Simulation summary

Compound & Space group & Case & Functional & VBM depth below vacuum [eV] & experiment \\
\hline
AlSb & F-43m & (100) surface, ending in half a plane of Al over Sb, from the bulk band edges & r²SCAN+rVV10 & 5.11 & AlSb (F-43m): ionisation energy = 5.2 eV \\